Computed values

ZnPd2Sc (P4/mmm)
functional: PBEsol
average volume per atom: 15.4 Å3/atom

BiTlTe2 (R3m)
functional: PBEsol
average volume per atom: 34.3 Å3/atom

Pb2Cd2S3Se (R-3m)
functional: PET-MAD-S 1.6 (machine-learned potential)
average volume per atom: 23.9 Å3/atom

ordered In0.5Ga0.5Y2As3 (Cm)
functional: PBEsol
average volume per atom: 27.8 Å3/atom